Simulation summary

According to HSE06, ZrIn<sub>2</sub>Br<sub>6</sub> (space group P4/mnc) has a theoretical lowest direct bandgap of 2.88 eV.
According to r2SCAN, Nb<sub>6</sub>HfMg<sub>2</sub>O<sub>11</sub> (space group P-3m1) has a density of 6.58 g/cc, a decomposition energy (negative if stable) of 55 meV/atom, an E<sub>coh</sub> per atom of 6.66 eV per atom and a density of states at the Fermi level of 0.01 per eV per atom.
At the PBE level, the B-containing Σ = 5 (210) CSL boundary in Mo shows a work of separation per unit area of 5.02 J m⁻², a GB embrittlement potency of -1.06 eV per solute, a segregation energy E<sub>seg</sub> of the most weakly bound solute atom of -3.77 eV and an e<sub>GB</sub> of 0.457 Å.
At the r2SCAN+rVV10 level, HgTl<sub>2</sub>O<sub>2</sub> (space group I4/mmm) shows a volume of 21.0 A^3/atom.
According to r2SCAN, KBa4B3N6 (space group R-3m) has a volume of 19.2 A^3/atom.
According to r2SCAN, K7NaSc8Cl16F16 (space group Fmm2) has a volume of 22.1 A^3/atom.
At the r2SCAN level, RhLa (space group Cmcm) shows a magnetization M of 0.00 Bohr magnetons per atom.
At the r2SCAN level, InPtLu (space group P-62m) shows a volume of 20.8 A^3/atom.
According to r2SCAN, a (101)-oriented ZnCuS<sub>2</sub> surface (space group P-4m2) has a surface energy of 0.61 J m⁻².
According to r2SCAN, GaIrU (space group P-62m) has a volume of 18.9 A^3/atom.
According to r2SCAN+rVV10, PbP<sub>2</sub>O<sub>7</sub> (space group R-3) has a volume of 14.1 A^3/atom.
According to r2SCAN, a (131)-oriented NiLaSi<sub>2</sub> surface (space group Cmcm) (ISPIN = 1) has a surface energy of 1.26 J m⁻².
At the PBE level, NV⁻ in diamond at (−0.5, −0.5, +0.25)% strain shows an E<sub>ZPL</sub> of 1.942 eV, a total Huang–Rhys factor S of 2.15 and a radiative decay time of 26.2 ns.
Measurements on CuSe (P63/mmc) find a density of 5.99 g/cm³ (298 K) and a cohesive energy of 603 kJ/mol (heats of formation). At the PBE level, CuSe (space group P-3m1) shows a density of 5.51 g/cc, an E<sub>coh</sub> per atom of 3.16 eV per atom and a density of states at the Fermi level of 0.80 per eV per atom.
At the PBE level, the In<sub>2</sub>PAs/Ga<sub>2</sub>In<sub>2</sub>AsSb<sub>3</sub> heterostructure with a cation-first interface and +0% strain in Ga<sub>2</sub>In<sub>2</sub>AsSb<sub>3</sub> (remark: positive if it keeps its carrier in the second material) shows a valence band offset of 0.446 eV and a conduction band discontinuity of -0.114 eV.
According to r2SCAN, LaPb<sub>4</sub>KF<sub>12</sub> (space group C2/m) has a volume of 17.3 A^3/atom.